Simulation summary

According to DFT (r2SCAN), Ba2 In1 Mg6 Zn1 (space group R-3m, no. 166) has a formation enthalpy of -0.14 eV/atom.
According to r2SCAN+rVV10, Cs2TiCu2Po4 (space group C222) has a formation enthalpy of -0.62 eV/atom.
According to r2SCAN+rVV10, Cs2Ni2PdS4 (space group Fmmm) has a formation enthalpy of -0.90 eV/atom.
At the r2SCAN+U level, Mo2 O9 Sr3 Ti1 (space group C2, no. 5) shows a formation enthalpy of -2.90 eV/atom.
At the DFT (r2SCAN) level, Pt2Mo-type VNi₂ (space group Immm, no. 71) shows a formation enthalpy of -0.23 eV/atom.
At the r2SCAN+rVV10 level, Hg1 Mg1 Te2 (space group R3m, no. 160) shows a formation enthalpy of -0.58 eV/atom.
At the r2SCAN+rVV10 level, Br3 Gd1 Y1 (space group C2/m, no. 12) shows a formation enthalpy of -1.74 eV/atom.
At the r2SCAN+rVV10 level, C₃₆H₂₄Cl₄N₂O₈ (space group P-1, no. 2) shows a formation enthalpy of -0.24 eV/atom.
According to DFT (r2SCAN), Ba1 Cu1 S4 U1 (space group P2₁/m, no. 11) has a formation enthalpy of -1.59 eV/atom.
According to DFT (r2SCAN), Sc2 Sn1 Zr1 (space group P4/mmm, no. 123) has a formation enthalpy of -0.42 eV/atom.
At the r2SCAN+rVV10 level, La1 Se3 Y1 (space group Pmmn, no. 59) shows a formation enthalpy of -2.24 eV/atom.
At the DFT (r2SCAN) level, Ga2 La3 Ru1 (space group Pnma, no. 62) shows a formation enthalpy of -0.54 eV/atom.